Computed values

Compound & System & Theory & Cation-site H$_2$O adsorption energy [eV] & Cation-site NH$_3$ adsorption energy [eV] & Adsorption energy difference (H$_2$O minus NH$_3$) at a metal or metalloid cation site [eV] \\
\hline
(010)-oriented α-strontium metatantalate surface & on: cation & r²SCAN & -1.11 & -1.13 & 0.02 \\